Computed values

Within r2SCAN meta-GGA, NaLi3Ni4O8 (C2/m) is found to have a magnetic moment of 0.25 Bohr magnetons per atom.
BiMn2InO6 (R3) was studied in r2SCAN meta-GGA, where its magnetic moment equals 0.80 Bohr magnetons per atom.
Within GGA-PBEsol, MnPtPd2Ni4 (P4mm) is found to have a magnetic moment of 0.74 Bohr magnetons per atom.
Within DFT-LDA, TiCrN2 (P4/mmm) ((110) biaxial strain, ε = -1.2%) is found to have a magnetic moment of 0.53 Bohr magnetons per atom.
Fe2CoMn (P2/m) was studied in DFT-LDA, where its magnetic moment equals 1.66 Bohr magnetons per atom.
Within TPSS, TiFe6Si6 (Cmmm) (remark: doubtful) is found to have a magnetic moment of 0.00 Bohr magnetons per atom.
Within GGA-PBE, Cr2SeTe (P3m1) (remark: not the ground state) is found to have a magnetic moment of 0.01 Bohr magnetons per atom.
bcc elemental iron was studied in GGA-PBEsol, where its magnetic moment equals 2.09 Bohr magnetons per atom. In experiments on it, the saturation moment per atom is 2.2 μB (bcc, 0 K).
Within GGA-PBEsol, kutnohorite CaMnC2O6 is found to have a magnetic moment of 0.50 Bohr magnetons per atom.
Within DFT-LDA, cubic AlV2O4 is found to have a magnetic moment of 0.07 Bohr magnetons per atom.
Within GGA-PBE, rock salt chromium(III) nitride (Fm-3m) (with the lattice vectors of VN) is found to have a magnetic moment of 1.21 Bohr magnetons per atom.
V7BiO12 (Cm) was studied in PBE+U, where its magnetic moment equals 0.70 Bohr magnetons per atom.